| Compound | Space group | System | Theory | Ionization potential [eV] | measured |
|---|---|---|---|---|---|
| Ni2FeO5B ludwigite | - | (111) surface, FeO (out of FeO2B) termination above O, OB (out of FeO2B) and Ni2O4, from the bulk band edges | hybrid DFT (HSE06) | 6.3 | - |
| Bi2Te3 | C2/m, #12 | (001) surface, 2 Te termination above Bi, from the bulk band edges | r²SCAN+rVV10 | 5.2 | Bi2Te3 (R-3m): ionisation energy 5.3 eV (photoemission threshold) |
| ScInB2O6 | R-3, #148 | (10-14) surface, half a plane of O termination above half a plane of O and ScInB2O2, from the bulk band edges | DFT (r2SCAN) | 7.6 | - |
| ZnSe2O5 | C2/c, #15 | (110) surface, Se termination above O, from the bulk band edges | DFT (r2SCAN) | 6.4 | - |
| α-V2Zn2O7 | - | (001) surface, Zn termination above O, from the bulk band edges | hybrid DFT (HSE06) | 7.8 | - |
| ReSr2LiN4 | P21/m, #11 | (10-1) surface, Li termination above Sr, from the bulk band edges | DFT (r2SCAN) | 3.1 | - |
| Pb3O3H2I2 | C2/m, #12 | (100) surface, I termination above Pb, from the bulk band edges | hybrid DFT (HSE06) | 6.5 | - |
| Zn4Se3S | R3m | (11-20) surface, ending in Zn4Se3S over Zn4Se3S, from the bulk band edges | hybrid DFT (HSE06) | 6.3 | - |
| BeBr2 | Ibam | (010) surface, ending in Br over Be, from the bulk band edges | hybrid DFT (HSE06) | 7.8 | - |
| BaW2O6 | C2/m | (001) surface, ending in half a plane of Ba over 3 O, from the bulk band edges | hybrid DFT (HSE06) | 2.2 | - |
| C6H18MnN4Se3Sn | P-1, #2 | (001) surface, H termination above 2 H, from the bulk band edges | r²SCAN+rVV10 | 3.8 | - |
| BaGe2P2 | P42mc, #105 | (001) surface, Ba termination above 2 Ge, from the bulk band edges | hybrid DFT (HSE06) | 3.1 | - |